When Zn6CN2Te in Pmn21 (under biaxial strain of +3.6% in the (100) plane) is calculated with PET-MAD-S 1.6 (machine-learned potential), the elastic strain energy is 11.44 meV atom⁻¹ and the direction-averaged in-plane stress σ_ip (positive for tension) is 2.760 GPa.
We ran PBE+D3(BJ) on Al8Te2Se3S3 in P3m1 and found that its conduction-band effective mass is 0.62 m₀.
We ran MACE-MPA-0 (machine-learned potential) on gold indium tin antimonide (Au3In5Sn3Sb) in Amm2 and found that its polycrystalline shear modulus in the Voigt-Reuss-Hill approximation is 6.36 GPa and its aggregate Young's modulus Y (VRH) is 18.27 GPa.
When an atomically thin sheet of PtSSe (under an in-plane biaxial strain of -0.8%) is calculated with PBEsol (remark: without LO-TO splitting), the highest-frequency Γ mode without LO–TO splitting is 322 cm⁻¹.